Computed values

* perovskite BaTiO₃ with 1 Ba replaced by La and 1 Ti by Al in a supercell of 8 formula units, stress-free crystal modeled by one SQS with R3m symmetry, pseudocubic lattice constants a ≤ b ≤ c: LDA (remark: not checked against measurements) lattice constant a 3.920 Å, lattice constant b 3.920 Å, lattice constant c 3.920 Å, volume per formula unit 60.22 Å³, mean bond angle at the anions that join octahedra 176.3 degrees
* zinc blende ZnS doped with 16.7% Ca on the cation sites, 0 GPa, Zn₄₀Ca₈S₄₈ quasirandom supercell, single configuration: r²SCAN+rVV10 (remark: not checked against measurements) lattice constant a 5.502 Å